[HSE06+D3(BJ)] rhombohedral InSe, pressure: 1.5 GPa: volume = 27.0 Å³ per atom
[PET-OMAD-S (machine-learned potential)] KBaSeCl [No. 123]: volume = 33.5 Å³ per atom
[MACE-MPA-0 (machine-learned potential)] Na2PbHgCl6 [No. 146], uniaxial strain ε = +0.75% along [1-100]: volume = 28.3 Å³ per atom
[GGA-PBEsol] Ag5Sn [No. 189], (0001) biaxial strain, ε = +2%: volume = 18.0 Å³ per atom
[PET-OMAD-S+D3(BJ) (machine-learned potential)] CsMgH3 [R-3m]: volume = 15.1 Å³ per atom
[r2SCAN meta-GGA] VW3CN3 [P3m1]: volume = 9.9 Å³ per atom
[SG4] GePtO4 [I41md]: volume = 10.1 Å³ per atom
[HSE06 hybrid DFT] La2Ge2Te [No. 166]: volume = 27.9 Å³ per atom